Simulation summary

r2SCAN+rVV10 predicts that In_3/β-Si3N4(10-10) with surface NH2 and NH densities of 4.5 and 4.5 nm⁻², respectively (lowest form found, unreacted with the surface) (remark: this method missed its lab check; may include a change of the surface itself; the flat form isn't level) has a ΔE for detaching one adatom to infinite separation on the surface of 1.22 eV. r2SCAN+rVV10 predicts that a 4-atom Re cluster on bare MgO(100) (lowest form found, unreacted with the surface) (remark: this method missed its lab check; the program warned about an electronic state) has a ΔE for detaching one adatom to infinite separation on the surface of 4.91 eV.